First-principles data

Formula, System, Functional, EA [eV]
Bi2SSb2Te5, nanosheet, HSE06, 4.3